Calculated properties

HSE06 predicts that orthorhombic Ta2WMn intermetallic (space group Pmma) has a formation energy per atom of 0.21 eV atom⁻¹. PBEsol predicts that tetragonal BaSr2Fe2O6 (barium strontium iron oxide) (space group I4/mmm) (remark: not the ground state) has a formation energy per atom of -2.19 eV atom⁻¹.